First-principles data

| crystal | method | remark | jump rate per path over the step edge to the lower terrace at 25 °C [s⁻¹] | jump rate per path over the step edge to the lower terrace at 100 °C [s⁻¹] | jump rate per path over the step edge to the lower terrace at 250 °C [s⁻¹] | jump rate per path over the step edge to the lower terrace at 400 °C [s⁻¹] |
|---|---|---|---|---|---|---|
| a single Cu adatom at an A step (with a square microfacet), with In in every second site of its edge, of Cu(111) | transition-state theory on PBEsol with r2SCAN+rVV10's prefactor | the same calculation in r2SCAN+rVV10 missed its lab check on barriers; the adatom is metastable, as it's lower once it enters or rearranges the surface; the added element's arrangement is assumed | 220 | 28000 | 6.8e+06 | 1.4e+08 |